Calculated properties

We ran r2SCAN on r2SCAN+rVV10 geometries on a surface O atom (bonded to H and 2 Hf, and to Hf of the adsorbate; donating an H bond to O; 0.5 Å below the adsorbate-free surface's top heavy atom) beside intact adsorbed Hf(MeCp)2Me(OMe) on monoclinic HfO<sub>2</sub>(-111) hydroxylated to 2.3 bridged and 2.3 terminal OH groups/nm² (coverage = 0.76/nm2) and found that its net Bader charge of the oxygen atom in the ground state is -1.37 e and its Bader charge on O in the core-hole state, including the charge of the hole is -0.85 e.
We ran r2SCAN on r2SCAN+rVV10 geometries on an O atom (bonded to C, and to Ru of the surface; one of 3 alike) of intact adsorbed tricarbonyl(2,3-dimethylbutadiene)ruthenium on Ru(0001)-p(2×2)-O (θ = 1/4, hcp sites) (coverage = 0.99/nm2) (remark: at best metastable, as a reacted form is lower) and found that its net Bader charge of the oxygen atom in the ground state is -1.12 e, its Bader charge on O in the core-hole state, including the charge of the hole is -0.74 e, its increase in the adsorbate's Bader electron population with the core hole (an overestimate of the charge transfer) is 0.85 and its difference between the highest and lowest initial-state O 1s shifts of like atoms is 0.08 eV.